Computed values

| compound | symmetry | system | method | remark | result |
|---|---|---|---|---|---|
| InGaZnO4 (amorphous, quench rate = 3 K/ps) | - | Ga atom (bonded to 4 O; 3.03 Å from the defect) (the higher in shift of 2 such) at an O vacancy (charge +2; the missing O was bonded to 1 In, 1 Ga and 1 Zn; nearest metals Zn at 2.3 Å, Zn at 2.8 Å, Ga at 3.0 Å, Ga at 3.0 Å and In at 3.2 Å) | DFT-r2SCAN | not checked against measurements; a learned potential made the glass; without the cell's charged background, about 0.2 eV higher per unit of positive charge; with the core hole its sign may differ | initial-state ΔBE(Ga 1s) vs. the Ga mean in the defect-free film 0.26 eV; Ga 1s binding energy shift without final-state effects, relative to the same atom in the absence of the defect -0.01 eV |
| alpha-quartz SiO2 | P3221 | S on O's site next to interstitial Cu, charge +1, atom: Cu with 3 O at 1.97 to 2.30 Å and 1 S at 2.13 Å, part of the defect | PBEsol ΔSCF on r2SCAN geometries | such values missed their lab check, which had only other elements | ΔEB(Cu 2p) relative to Cu_i (q = +1) 0.00 eV |
| the reaction CH3OH* → CH2OH* + H* on Ru(0001) precovered with 1.9 (EtCp) per nm² | - | 1.59 nm² cell | optB88-vdW//rev-vdW-DF2 | the same calculation in rev-vdW-DF2 missed its lab check on clean surfaces' barriers; it binds differently on the clean surface; the clean surface's cell may differ in width | change in apparent activation energy relative to the clean surface, both measured from the gas phase 0.21 eV |
| the first transition state in the aqueous cleavage of the Si-C bond of SiF3-CH3 (a cluster model of a low-k organosilicate) by HF2⁻ | - | 2 further explicit waters, etchant at 1 mol/L, associative path; at this point: Si-F forms and H transfer | B3LYP-D4/C-PCM | - | d(Si–C) for the bond to the leaving group 1.822 Å; magnitude of the unstable-mode frequency 68 1/cm; d(Si–F) of the forming bond 2.765 Å; entering group–reaction centre–leaving group angle 80 deg |
| beta-N4Si3 | - | gold interstitial, charge -2, spin 1/2, about Cs symmetry, nucleus: N with 4 Si at 1.76 to 2.05 Å, 1.88 Å from the atom with the most spin | DD-PBE0 on HSE06 geometries | this charge is never the stable one | ¹⁴N Fermi contact hyperfine constant 32.9 MHz; ¹⁴N dipolar HFCC A_dip (A∥ = A_iso + 2A_dip) 6.86 MHz; CQ(¹⁴N) -0.92 MHz; Voronoi spin population of the atom 0.128 electrons |
| dimer-reconstructed Si(100)-(2×1) surface with each dimer atom capped by one H | - | etch step (*Si)SiF3 + HF(g) + NH3(g) → *SiH + NH3(g) + SiF4(g) (HF breaking the last Si-Si back bond, with NH3 as the proton's relay; once the site has reacted with 2 HF), periodic surface cell, 1.18 nm² in area | transition-state theory on rev-vdW-DF2//r2SCAN+rVV10 | r2SCAN+rVV10 missed its lab check on barriers; a higher saddle may lie on the way | lg(k/s⁻¹) at 25 °C, reactant state an intermediate 3.2; lg(k/s⁻¹) at 250 °C, reactant state an intermediate 7.6; lg(k/s⁻¹) at 600 °C, reactant state an intermediate 9.9 |
| a-In–Ga–Zn–O with cation ratio In:Ga:Zn = 1:1:2 | - | Ga atom (neighbours O at 1.82, 1.83 and 1.84 Å; nearest metal Zn at 2.82 Å; 1.81 Å from the defect) with the most spin in its sphere at an O vacancy holding one H (charge 0; as H on metal; the missing O was bonded to 1 Ga and 3 Zn; nearest metals Zn at 1.8 Å, Ga at 1.8 Å, Zn at 2.9 Å, Zn at 3.4 Å and Zn at 3.4 Å) | HSE06 on r2SCAN geometries | a learned potential made the glass; this form is never the stable one in HSE06 | site-projected s spin magnetisation (PAW sphere) 0.054 electrons; p component of the local spin magnetization in the PAW sphere 0.087 electrons; d-orbital spin population in the atom's PAW sphere 0.016 electrons |
| Si0.5Ge0.5(100)-(2×1) with one H per dimer atom | - | etch step F2(g) → F (on a further Si and a further Ge) + F (on its neighbour Si), with the surface's Si-Ge parted (the first reaction of F2 near the Ge-Si dimer bond of (*Ge)2(*SiH)GeH), periodic surface cell, 1.22 nm² in area | RPBE//r2SCAN+rVV10 | not checked against measurements; one random arrangement of the alloy | E(product) − E(separated reactants) -5.14 eV |
| MgSiO3 glass | - | reaction Mg-O + HF → Mg-F + H-O of one molecule with one Mg-O bond, at one 3.05 Å bond picked as typical, with the attacked Mg bonded to 5 O, and the leaving O to 2 Si at angles of 77° and 149° to the bond | r2SCAN+rVV10 | barely checked against measurements; a learned potential made the glass; other bonds change too; probably about 0.2 eV too low, to judge by coupled cluster on molecules; the search is unsure in glasses with a metal; the attacked bond doesn't fully break | activation barrier ΔE‡ referenced to the molecule's most stable precursor state at the bond 1.06 eV |
| amorphous In-Ga-Zn oxide (In:Ga:Zn = 3:1:1) | - | O atom (bonded to 3 In and 1 Ga; to 3 In and 1 Zn without the defect; 3.85 Å from the defect) at an O vacancy holding one H (charge +1; as H on metal; the missing O was bonded to 1 In and 3 Zn; nearest metals Zn at 2.0 Å, Zn at 2.1 Å, Zn at 2.4 Å, In at 2.5 Å and In at 3.0 Å) | DFT-r2SCAN | such values missed their lab check; a learned potential made the glass | ¹⁷O C_Q -1.38 MHz; quadrupolar asymmetry parameter ηQ 0.89 |
| reaction Ti(CH3CH(CH3)O)2* → Ti(CH3CH(CH3)O)* + CH3CH(CH3)O* on Si-terminated C49-TiSi2(021) (axes a < c < b) | - | - | harmonic transition-state theory on RPBE//rev-vdW-DF2 | the surface itself rearranges | log10 kf(200 °C) in s⁻¹ 13.0; log10 kf(300 °C) in s⁻¹ 13.1; log10 kf(400 °C) in s⁻¹ 13.1 |
| substrate-free ZrO2 film with a thickness of 8 cation layers, cut parallel to the (011) plane of the polar Pca21 crystal | - | [001] polar axis, adsorbate-free, equilibrium in-plane lattice, areas and face polarity taken before relaxation | r2SCAN+rVV10 | not checked against measurements; the film left that phase as it relaxed, and what it became depends on the search | lower principal in-plane strain from the bulk's lattice (positive if tensile) -5.16 %; higher principal in-plane strain from the bulk's lattice (positive if tensile) 2.67 %; energy gained by relaxing the in-plane lattice 87.8 meV per cation |
| gas-phase dissociative ionization e⁻ + AlMe3(NH3) → AlMe2(NH3) + CH3⁺ + 2 e⁻ | - | - | r2SCAN-D4//ωB97X-D3(BJ) | not checked against measurements | 0 K thermochemical threshold energy 13.53 eV |
| surface reaction CH3CHOH_ads → CH2CHOH_ads + H_ads on single-crystal Mo(110) | - | - | rev-vdW-DF2 | this method missed its lab check | ETS − EIS, with the adsorbed reactant as initial state 0.37 eV |
| reaction in which HO2⁻ in water oxidizes the silicon–silicon bond of the Si model cluster SiH(SiH3)(OH)-SiH3 | - | 3 additional explicit water molecules, 1 M etchant, stepwise oxidation | ωB97M-V/SMD//B3LYP-D4 | this method missed its lab check; the change with temperature is unreliable | Gibbs free energy barrier at 80 °C (largest rise from the reactants or any preceding minimum) 30.1 kJ mol⁻¹; common logarithm of the transition-state theory (TST) rate per bond per second in 1 molar etchant at 80 °C 8.4 |
| gaseous Si(GeH3)(OMe)3 | - | name: (germyl)trimethoxysilane | binary-encounter-Bethe (BEB) theory on Hartree-Fock orbitals with an ωB97M-V threshold | not checked against measurements | peak total electron-impact ionisation cross-section 19.0 Å²; electron kinetic energy at the ionisation cross-section peak (E_peak) 80 eV |